Simulation summary

We ran LDA on the neutral Mg vacancy (4-fold site) in PtMg$_2$O$_4$ in No. 74 (28-atom cell) (remark: doubtful: the moment doesn't fit the electron count, so bands are partly filled on this k-mesh) and found that its total spin magnetic moment of the cell is 1.152 μB and its maximum local spin moment is 0.280 μB. When In substituting for Ge (site 6 of 8) in SiGe2N4 in P1 (1 in 8) is calculated with LDA, the total spin magnetic moment of the cell is 0.996 μB and the maximum local spin moment is 0.190 μB.